First-principles data

compound, space group, functional, result
RbAgHfTeSeS, P2_1/m, r2SCAN+rVV10, density of states at the Fermi energy including spin-orbit interaction 0.06 per eV per atom
C10H11CrNO2, P2_1/m, r2SCAN+rVV10, electric field gradient Vzz at N -7.50 ×10²¹ V/m²; N-site field-gradient asymmetry parameter 0.23; unsigned quadrupole coupling constant (QCC) of N 3.71 MHz; maximum nitrogen nuclear quadrupole resonance (NQR) frequency 2.99 MHz; electric field gradient Vzz at Cr -2.91 ×10²¹ V/m²; Cr-site field-gradient asymmetry parameter 0.46